We ran HSE06 on r²SCAN geometries on an O atom (bonded to 3 In and 1 Zn; 2.88 Å from the defect) at interstitial H (charge -1; as H on metal; nearest metals Zn at 1.6 Å, In at 1.9 Å, Zn at 2.4 Å, Zn at 3.1 Å and Zn at 3.4 Å) in amorphous In-Zn mixed oxide with a molar In-to-Zn ratio of 1:3 (remark: such values missed their lab check; a learned potential made the glass; usually not the lowest form at this charge) and found that its C_Q(¹⁷O) is 2.15 MHz.
When an O atom (bonded to 3 In and 1 Ga; 3.67 Å from the defect) at interstitial H (charge +1; as a hydroxyl; nearest metals In at 2.5 Å, In at 2.6 Å, Ga at 2.6 Å, Zn at 2.7 Å and In at 2.7 Å) in amorphous mixed oxide of indium, gallium and zinc in the atomic proportions 2:1:3 is calculated with HSE06 on r²SCAN geometries (remark: such values missed their lab check; a learned potential made the glass), the C_Q(¹⁷O) is 3.57 MHz.
When an O atom (bonded to 2 In and 2 Zn; 3.43 Å from the defect) at an O vacancy with one H 2.9 Å away (charge -1; as H on metal; the missing O was bonded to 2 Ga and 1 Zn; the metals nearest to the vacant site are In at 2.1 Å, In at 2.1 Å, Zn at 2.2 Å, Zn at 3.3 Å and Ga at 3.4 Å) in amorphous mixed oxide of indium, gallium and zinc in the atomic proportions 2:1:2 is calculated with LAK on r²SCAN geometries (remark: such values missed their lab check; a learned potential made the glass; it may ionize in a larger cell; metals trap two of the electrons, and in HSE06 such forms are almost never as stable as charge +1; includes a lasting rearrangement of the glass), the C_Q(¹⁷O) is -2.27 MHz.
We ran LAK on r²SCAN geometries on an O atom (bonded to 3 Ga; 2.79 Å from the defect) at an O vacancy (charge +2; the missing O was bonded to 1 In and 2 Ga; nearest metals Ga at 2.6 Å, In at 2.6 Å, Ga at 2.8 Å, Ga at 3.0 Å and Ga at 3.2 Å) in amorphous mixed oxide of indium, gallium and zinc in the atomic proportions 1:4:1 (remark: such values missed their lab check; a learned potential made the glass) and found that its C_Q(¹⁷O) is 4.74 MHz.
When an O atom (bonded to 4 In; 3.57 Å from the defect) at an O vacancy (charge +2; the missing O was bonded to 3 In; nearest metals In at 2.2 Å, In at 2.4 Å, In at 2.7 Å, Zn at 2.9 Å and In at 3.4 Å) in amorphous In-Zn mixed oxide with a molar In-to-Zn ratio of 5:1 is calculated with HSE06 on r²SCAN geometries (remark: such values missed their lab check; a learned potential made the glass), the C_Q(¹⁷O) is 2.31 MHz.
We ran HSE06 on r²SCAN geometries on an O atom (bonded to 1 Ga and 3 Zn; 3.16 Å from the defect) at an O vacancy holding two H (charge 0; as two H on metals; the missing O was bonded to 2 Ga and 1 Zn; nearest metals Ga at 2.0 Å, Zn at 2.0 Å, Ga at 2.3 Å, Ga at 3.2 Å and Ga at 3.2 Å) in amorphous Ga-Zn oxide (Ga:Zn = 2:1) (remark: such values missed their lab check; a learned potential made the glass) and found that its C_Q(¹⁷O) is 2.78 MHz.
When an O atom (bonded to 2 Ga and 1 Zn at 1.85 to 2.00 Å) (the lower in coupling of 2 such) in amorphous Ga-Zn mixed oxide with a molar Ga-to-Zn ratio of 5:1 (defect-free, melt-quenched sample 7) is calculated with HSE06 on r²SCAN geometries (remark: such values missed their lab check; a learned potential made the glass), the C_Q(¹⁷O) is 5.32 MHz.
We ran DFT (r2SCAN) on an O atom (bonded to 3 In at 2.02 to 2.15 Å) in amorphous In-Ga-Zn oxide (In:Ga:Zn = 1:1:2) (defect-free, quenched sample 7) (remark: such values missed their lab check; a learned potential made the glass) and found that its C_Q(¹⁷O) is 4.51 MHz and its electric-field-gradient (EFG) asymmetry η is 0.45.
When an O atom (bonded to 4 Zn; 3.70 Å from the defect) at interstitial H (charge -1; as a hydroxyl; nearest metals Zn at 2.3 Å, Zn at 2.3 Å, Zn at 2.4 Å, Zn at 2.4 Å and Zn at 2.5 Å) in amorphous Ga-Zn oxide (Ga:Zn = 1:5) is calculated with DFT (r2SCAN) (remark: such values missed their lab check; a learned potential made the glass; it may ionize in a larger cell; metals trap two of the electrons, and in HSE06 such forms are almost never as stable as charge +1; includes a lasting rearrangement of the glass), the C_Q(¹⁷O) is -3.57 MHz and the electric-field-gradient (EFG) asymmetry η is 0.38.
We ran DFT (r2SCAN) on an O atom (of a hydroxyl; neighbours Zn at 2.02 Å (which has 4 O), In at 2.11 Å (6 O); H at 0.973 Å; 0.97 Å from the defect) at interstitial H (charge -1; as a hydroxyl; nearest metals Zn at 2.6 Å, Ga at 2.7 Å, In at 2.7 Å, In at 2.7 Å and Zn at 3.1 Å) in amorphous In-Ga-Zn oxide (In:Ga:Zn = 2:1:1) (remark: such values missed their lab check; a learned potential made the glass; it may ionize in a larger cell; metals trap two of the electrons, and in HSE06 such forms are almost never as stable as charge +1; the sign means little, as η is near 1) and found that its C_Q(¹⁷O) is 6.20 MHz and its electric-field-gradient (EFG) asymmetry η is 0.98.
When an O atom (bonded to 3 In and 1 Ga at 1.86 to 2.45 Å) in amorphous In-Ga mixed oxide with a molar In-to-Ga ratio of 3:1 (defect-free, melt-quenched sample 7) is calculated with HSE06 on r²SCAN geometries (remark: such values missed their lab check; a learned potential made the glass), the C_Q(¹⁷O) is 2.59 MHz.
When an O atom (bonded to 1 In and 3 Zn; to 2 In and 2 Zn without the defect; 3.28 Å from the defect) at an O vacancy (charge +2; the missing O was bonded to 2 In and 2 Zn; nearest metals Zn at 2.2 Å, Zn at 2.2 Å, Ga at 2.7 Å, In at 2.8 Å and In at 2.9 Å) in amorphous mixed oxide of indium, gallium and zinc in the atomic proportions 1:1:4 is calculated with DFT (r2SCAN) (remark: such values missed their lab check; a learned potential made the glass), the C_Q(¹⁷O) is -3.42 MHz and the electric-field-gradient (EFG) asymmetry η is 0.54.
When an O atom (of a hydroxyl; neighbours Zn at 1.94 Å (which has 4 O), In at 2.02 Å (4 O); H at 1.025 Å; 1.02 Å from the defect) at an O vacancy holding two H (charge +2; as one H on metal and a hydroxyl; the missing O was bonded to 2 In and 2 Zn; nearest metals Zn at 1.9 Å, Zn at 1.9 Å, In at 2.6 Å, In at 2.9 Å and Zn at 3.3 Å) in amorphous In-Zn mixed oxide with a molar In-to-Zn ratio of 1:5 is calculated with DFT (r2SCAN) (remark: such values missed their lab check; a learned potential made the glass), the C_Q(¹⁷O) is 7.09 MHz and the electric-field-gradient (EFG) asymmetry η is 0.27.
When an O atom (of a hydroxyl; neighbours Ga at 1.89 Å (which has 4 O), In at 2.23 Å (6 O); H at 0.975 Å; 0.98 Å from the defect) at interstitial H (charge +1; as a hydroxyl; nearest metals Ga at 2.5 Å, In at 2.7 Å, In at 3.0 Å, Zn at 3.0 Å and Ga at 3.1 Å) in amorphous In-Ga-Zn oxide (In:Ga:Zn = 1:2:1) is calculated with HSE06 on r²SCAN geometries (remark: such values missed their lab check; a learned potential made the glass; the sign means little, as η is near 1), the C_Q(¹⁷O) is 5.99 MHz and the electric-field-gradient (EFG) asymmetry η is 0.98.
We ran HSE06 on r²SCAN geometries on an O atom (bonded to 3 Ga; 3.05 Å from the defect) at an O vacancy holding one H (charge +1; as H on metal; the missing O was bonded to 1 In, 1 Ga and 2 Zn; nearest metals Zn at 1.9 Å, Zn at 2.0 Å, Ga at 2.4 Å, In at 2.4 Å and Zn at 2.9 Å) in amorphous mixed oxide of indium, gallium and zinc in the atomic proportions 1:3:6 (remark: such values missed their lab check; a learned potential made the glass) and found that its C_Q(¹⁷O) is 4.97 MHz.
We ran HSE06 on r²SCAN geometries on an O atom (bonded to 4 In at 2.13 to 2.23 Å) in amorphous In-Ga mixed oxide with a molar In-to-Ga ratio of 2:1 (defect-free, melt-quenched sample 8) (remark: such values missed their lab check; a learned potential made the glass) and found that its C_Q(¹⁷O) is -1.60 MHz.
When an O atom (bonded to 1 In and 2 Ga; 3.55 Å from the defect) at an O vacancy (charge +2; the missing O was bonded to 3 In and 1 Ga; nearest metals In at 2.4 Å, In at 2.5 Å, Ga at 2.7 Å, In at 2.7 Å and Ga at 3.2 Å) in amorphous In-Ga oxide (In:Ga = 1:1) is calculated with HSE06 on r²SCAN geometries (remark: such values missed their lab check; a learned potential made the glass; the structure isn't a minimum in HSE06), the C_Q(¹⁷O) is 5.29 MHz.
We ran DFT (r2SCAN) on an O atom (bonded to 1 In and 2 Ga at 1.84 to 2.15 Å) in amorphous In-Ga-Zn oxide (In:Ga:Zn = 2:3:1) (defect-free, quenched sample 5) (remark: such values missed their lab check; a learned potential made the glass) and found that its C_Q(¹⁷O) is 4.90 MHz and its electric-field-gradient (EFG) asymmetry η is 0.33.
We ran HSE06 on r²SCAN geometries on an O atom (bonded to 2 In and 2 Ga; 3.83 Å from the defect) at an O vacancy holding two H (charge +2; as one H on metal and a hydroxyl; the missing O was bonded to 3 Ga; nearest metals Ga at 1.9 Å, Ga at 1.9 Å, Ga at 3.1 Å, Ga at 3.8 Å and Ga at 3.9 Å) in amorphous In-Ga oxide (In:Ga = 1:5) (remark: such values missed their lab check; a learned potential made the glass) and found that its C_Q(¹⁷O) is 2.01 MHz.
We ran LAK on r²SCAN geometries on an O atom (bonded to 2 In and 1 Ga; 2.89 Å from the defect) at an O vacancy with one H 2.6 Å away (charge -1; as H on metal; the missing O was bonded to 3 In; the metals nearest to the vacant site are In at 1.9 Å, In at 2.2 Å, In at 2.3 Å, In at 2.9 Å and Zn at 3.2 Å) in amorphous mixed oxide of indium, gallium and zinc in the atomic proportions 10:1:1 (remark: such values missed their lab check; a learned potential made the glass; it may ionize in a larger cell; metals trap two of the electrons, and in HSE06 such forms are almost never as stable as charge +1) and found that its C_Q(¹⁷O) is 3.44 MHz.
When an O atom (bonded to 1 In and 2 Ga; 3.50 Å from the defect) at an O vacancy (charge +2; the missing O was bonded to 1 In and 2 Ga; nearest metals In at 2.4 Å, Ga at 2.5 Å, Ga at 2.6 Å, Ga at 2.8 Å and Ga at 3.2 Å) in amorphous In-Ga mixed oxide with a molar In-to-Ga ratio of 1:2 is calculated with DFT (r2SCAN) (remark: such values missed their lab check; a learned potential made the glass; includes a lasting rearrangement of the glass), the C_Q(¹⁷O) is 4.83 MHz and the electric-field-gradient (EFG) asymmetry η is 0.86.
We ran DFT (r2SCAN) on an O atom (bonded to 1 In, 1 Ga and 2 Zn; 2.55 Å from the defect) at an O vacancy (charge +2; the missing O was bonded to 2 Ga and 2 Zn; nearest metals Ga at 2.1 Å, Zn at 2.2 Å, Zn at 2.3 Å, Ga at 2.4 Å and In at 3.4 Å) in amorphous phase of InGaZnO₄ (3 K/ps quench) (remark: such values missed their lab check; a learned potential made the glass) and found that its C_Q(¹⁷O) is -3.70 MHz and its electric-field-gradient (EFG) asymmetry η is 0.80.
We ran HSE06 on r²SCAN geometries on an O atom (bonded to 4 In; to 3 In without the defect; 2.63 Å from the defect) at an O vacancy holding two H (charge +2; as one H on metal and a hydroxyl; the missing O was bonded to 3 In and 1 Zn; nearest metals In at 2.1 Å, In at 2.1 Å, In at 2.6 Å, Zn at 2.9 Å and In at 3.2 Å) in amorphous In-Zn oxide (In:Zn = 2:1) (remark: such values missed their lab check; a learned potential made the glass) and found that its C_Q(¹⁷O) is 3.94 MHz.
We ran HSE06 on r²SCAN geometries on an O atom (bonded to 2 In and 1 Zn; 2.79 Å from the defect) at an O vacancy holding two H (charge 0; as two H on metals; the missing O was bonded to 3 In and 1 Zn; nearest metals In at 2.1 Å, In at 2.1 Å, Zn at 2.3 Å, In at 2.5 Å and Zn at 2.9 Å) in amorphous In-Ga-Zn oxide (In:Ga:Zn = 3:1:1) (remark: such values missed their lab check; a learned potential made the glass) and found that its C_Q(¹⁷O) is 4.82 MHz.